RPBE-D3//r²SCAN+rVV10 predicts that ClF₃ on the (101) face of low-cristobalite SiO₂ bearing 4.9 single silanol groups per nm² (coverage 0.61 per nm², reacted: split into OHF2Cl (with OH from the surface, unbound) and F (on Si), 1 Cl-F bond opened) (remark: the same calculation in r2SCAN+rVV10 missed its lab check; other products may be lower) has an energy of reactive adsorption from the gas phase, negative for exothermic adsorption of -0.90 eV.
RPBE-D3//r²SCAN+rVV10 predicts that MoO2Cl2 adsorbed on bare Si(100), with buckled dimers (p(2×2)) (coverage 0.85 per nm², reacted: split into MoO2Cl (on Si) and Cl (on Si), 1 Mo-Cl bond opened) (remark: the same calculation in r2SCAN+rVV10 missed its lab check; other products may be lower) has an energy of reactive adsorption from the gas phase, negative for exothermic adsorption of -3.09 eV.